## SrCa₂I₆ (No. 174)
PBEsol results
remark: doubtful: the cell and its end members may not have kept one structure
energy of mixing ΔE_mix (reference states: SrI₂ and CaI₂, both in space group P-62m): -2.855 meV atom⁻¹